HSE06 hybrid DFT predicts that Bi3MnS6 [P21/m] has a calculated energy gap of 1.05 eV.